Computed values

Compound; Symmetry; Case; Theory; Remark; Result
bare amorphous InGaZnO4; -; C atom (bonded to O and 2 C, and to O of the surface) of intact adsorbed hexafluoroacetylacetone (enol), coverage 0.86 per nm²; PBEsol ΔSCF on r2SCAN+rVV10 geometries; "not checked against measurements; one small patch, and a learned potential made the glass; at best metastable, as a reacted form is lower; a bond of the surface opens"; core-level C 1s binding-energy shift (relative to C bonded to O and 2 C in gaseous Hhfac, 1.31, 1.36 and 1.52 Å from its heavy neighbours) 0.18 eV
loss of one I atom from adsorbed AlClI2 to the Al/Ir-terminated IrAl(110) surface, leaving AlClI* and I*; -; -; r2SCAN+rVV10//rev-vdW-DF2; the same calculation in rev-vdW-DF2 missed its lab check; "activation barrier from the adsorbed reactant 0.01 eV; energy of the transition state relative to the gas-phase reactant -3.55 eV"
aqueous cleavage of the Sn-O bond of Sn(OH)3-OIn(OH)2(H2O) (a cluster model of an oxide of In, Ga, Zn or Sn, such as IGZO or ITO) by HCl; -; microsolvated by 3 additional H2O, c(preassociated etchant) = 1 mol/L, entering ligand first adds to the metal center; PBE0-D3(BJ)/SMD//B3LYP-D4; "this method missed its lab check; the metal has fewer neighbors than in many solids, so may react far more easily than its film; the metal may hold too few waters; ωB97M-V's barriers on metals are below measured ones; forms with a further bridge, which can be much lower, were left out"; "Gibbs energy barrier at 25 °C (largest rise from the reactants or any minimum reached first) 56.6 kJ/mol; log10 of the Eyring rate per bond in s⁻¹ (25 °C, 1 mol/L of preassociated etchant) 2.9"
gas-phase reaction MgEt2 + NH3 → MgEt(NH2) + C2H6; -; -; ωB97M(2)//PBE0-D3(BJ); "not checked against measurements; the barrier from the reactants' complex may be much higher"; activation enthalpy at 298 K (one step, from separated reactants) 10.9 kJ/mol
hydroxylated (-111) face of monoclinic-phase HfO2 bearing 2.3 terminal and 2.3 bridging OH groups per square nanometer; -; "C atom (in C9H17HfN2O3; bonded to 3 H and N; one of 3 alike) of the adsorbed product of the step O-Hf(C5H5)(NMe2)2* + O3 → O-Hf(C5H5)(NMe2)(NMeCH2-OOOH)* (earlier: HfCp(NMe2)3 binds at O-H and loses NMe2 as HNMe2), surface coverage 0.76 nm⁻²"; r2SCAN ΔSCF on r2SCAN+rVV10 geometries; "not checked against measurements; the product may have lower forms"; "core-level C 1s binding-energy shift (relative to C bonded to 3 H and N in gaseous HfCp(NMe2)3) -0.51 eV; initial-state part of the C 1s shift (relative to C bonded to 3 H and N in gaseous HfCp(NMe2)3) 0.60 eV; final-state (screening) part of the C 1s shift (relative to C bonded to 3 H and N in gaseous HfCp(NMe2)3) -1.11 eV"
the coincidence interface of Si-terminated CoSi2(111) with Ti(0001); -; matched at 7:12 surface cells, rotated by 10.9°, Ti strained by -2.2% and -2.2%; r2SCAN+rVV10; "the same calculation in r2SCAN missed its lab check; an idealized interface; the partner has distorted; the interface was relaxed in a higher electronic state; its electronic or magnetic state is unsure"; work of adhesion 4.55 J/m²
antisite scandium on the aluminum sublattice of Al3Sc at 4.9 Å depth from the Al/Sc-terminated (111) surface; -; -; r2SCAN+rVV10 on rescaled rev-vdW-DF2 geometries; the same calculation in rev-vdW-DF2 missed its lab check on pure metals; substitution energy (Sc taken from solid Sc, Al returned to solid Al) 0.83 eV
pristine amorphous Al2O3; -; reaction HfCl4 → HfCl3* + Cl* (dissociative adsorption), cell area 1.11 nm²; r2SCAN+rVV10; "not checked against measurements; one patch of a glass that a learned potential made"; "adsorption energy before reaction (negative if bound) -3.14 eV; reaction energy (from the separated reactants to the product) -3.30 eV"
C-substituted Pca2₁ HfO2, 6.25% of cation sites; -; unstressed, one Hf30C2O64 special quasi-random structure, single-domain, long axis labelled 1, positive 3 along the polarization relative to the fluorite parent phase; r2SCAN+rVV10; not checked against measurements; "elastic constant C44 82 GPa; elastic constant C55 82 GPa; elastic constant C66 116 GPa"
WAl5 intermetallic; P6322, no. 182; (10-11) surface plane, outer planes as cut: Al/Al/Al/Al at depths of 0.0/0.3/0.6/1.0 Å, number 3 by rising energy of 3 such terminations, which differ deeper down; r2SCAN+rVV10//rev-vdW-DF2; not checked against measurements; work function 4.30 eV
D513 Ni2Al3(11-20) / 7.4 Cl atoms per nm² / D513 Ni2Al3(11-20) junction; -; stack given from the bottom upwards, close-packed rows aligned; PBEsol + Landauer transport; "the same calculation in r2SCAN missed its lab check on sharp joins of pure metals; an idealized interface; a lower structure may exist"; "specific resistance 3.42 fΩ m²; mean electron reflection probability 67.0 %; Landauer conductance per area 0.1956 ×10¹⁵ S/m²"
TiSi; Pnma; off-center N on Si's site; PBEsol; not checked against measurements; "formation energy relative to that of N's most stable site (extreme Ti-rich limit, where a native defect costs no energy) 0.00 eV; formation energy relative to that of N's most stable site (extreme Si-rich limit, where a native defect costs no energy) 1.56 eV; formation energy relative to that of N's most stable site (chemical potentials midway between their two extremes) 0.00 eV"
ZnO (zinc oxide); -; S_O, N_defect = 1E+20 cm-3, zero defect charge; PBEsol (partly with r2SCAN force constants) + T-matrix and Boltzmann transport; the same calculation in r2SCAN missed its lab check; "mean phonon-defect scattering rate (1.5 THz) 1.6 ns⁻¹; mean phonon-defect scattering rate (2 THz) 12 ns⁻¹; mean phonon-defect scattering rate (3 THz) 32 ns⁻¹; mean phonon-defect scattering rate (4 THz) 26 ns⁻¹"
rutile GeO2; P42/mnm; N on O's site next to interstitial H, charge +1, spin 1/2, about Cs symmetry; r2SCAN on HSE06 geometries; -; "net spin on all the Ge atoms -0.03 electrons; net spin on all the H atoms 0.00 electrons; net spin on all the N atoms 0.87 electrons; net spin on all the O atoms 0.15 electrons"
Ni(PF3)4_ad on the NiAl(110) facet terminated by both Al and Ni and already bearing Al(CH3) at a surface density of 4.9 nm⁻²; -; supercell area of 1.64 nm²; optB88-vdW//rev-vdW-DF2; the same calculation in rev-vdW-DF2 missed its lab check on clean surfaces; "adsorption energy (negative if bound) -0.96 eV; change in adsorption energy from the clean surface (positive if weaker) -0.32 eV"
gas-phase reaction GeH2(NH2Me) → GeH2 + MeNH2; -; -; ωB97M-V//PBE0-D3(BJ); not checked against measurements; "bond dissociation enthalpy at 298 K 106.3 kJ/mol; Gibbs energy of reaction at 298 K and 1 bar 64 kJ/mol; Gibbs energy of reaction at 500 K and 1 bar 35 kJ/mol; Gibbs energy of reaction at 700 K and 1 bar 7 kJ/mol"
HCO* → CO* + H* on the Al-terminated Al3Ti(110) surface; -; -; optB88-vdW//rev-vdW-DF2; not checked against measurements; reaction energy (each species adsorbed separately) 0.03 eV
the gas-phase dissociation C2F5 → CF3 + CF2; -; parent molecule: pentafluoroethyl radical; ωB97M-V//ωB97X-D3(BJ); not checked against measurements; bond dissociation energy at 0 K 2.38 eV
hydroxylated bixbyite Y2O3(111) (3.1 bridging OH/nm²) after adsorption of 2.1 HF/nm²; -; 1.94 nm² supercell; r2SCAN+rVV10; from a provisional projection; "mean ICOHP of the intact back bonds to Y before the modification (surface O bonded to 1 H of the added atoms) -4.40 eV; mean ICOHP of the intact back bonds to Y after the modification (surface O bonded to 1 H of the added atoms) -2.38 eV"
hydroxylated monoclinic ZrO2 (-111) surface with a bridging OH density of 4.5 nm⁻²; -; "MoO2Cl2 adsorbed on a full inhibitor layer of butanal (bound by butanal + H* → C4H9O*; 3.0 per nm²), surface cell area 1.33 nm²"; r2SCAN+rVV10; it binds more strongly between the inhibitors; "shortest distance from the molecule's Mo to an inhibitor's O 2.52 Å; shortest distance from the molecule's O to the surface's Zr 2.19 Å; shortest distance from the molecule's Mo to the surface's O 1.91 Å; height of the precursor's Mo above the undisturbed layer's top heavy atom -2.6 Å; net Bader charge of the adsorbed molecule -0.34 e"
SiF2(CH3)2 adsorbed on Mo(110); -; -; detailed balance with unit sticking on r2SCAN+rVV10//rev-vdW-DF2; the same calculation in rev-vdW-DF2 missed its lab check on binding energies; "log10 of the desorption rate constant in s⁻¹ (200 °C) 10.1; log10 of the desorption rate constant in s⁻¹ (300 °C) 11.0; log10 of the desorption rate constant in s⁻¹ (400 °C) 11.6"
Cu2O(100) with bridging OH at an areal density of 5.6/nm², standing in for copper's native oxide; -; reaction MoF6 → MoF5* + F*, surface cell area 1.43 nm²; optB88-vdW//r2SCAN+rVV10; "r2SCAN+rVV10 missed its lab check on barriers; a spin crossing wasn't calculated"; transition-state energy (relative to the separated reactants) -0.48 eV
free-standing TiO2(101) thin film (rutile, P42/mnm, 6 cation layers); -; 5 adsorbed HF per face in a 2×1 cell (50 Å²); r2SCAN+rVV10; not checked against measurements; "spacing between cation layers 1 and 2 (counted from the surface, mean of both faces) 2.513 Å; spacing between cation layers 2 and 3 (counted from the surface, mean of both faces) 2.460 Å; spacing between cation layers 3 and 4 (counted from the surface, mean of both faces) 2.501 Å"
gaseous B2(OH)4; -; name: tetrahydroxydiboron; binary-encounter-Bethe (BEB) theory on Hartree-Fock orbitals with an ωB97M-V threshold; not checked against measurements; "total electron-impact ionization cross section at 100 eV 9.77 Å²; total electron-impact ionization cross section at 200 eV 8.42 Å²; total electron-impact ionization cross section at 500 eV 5.28 Å²; total electron-impact ionization cross section at 1000 eV 3.29 Å²"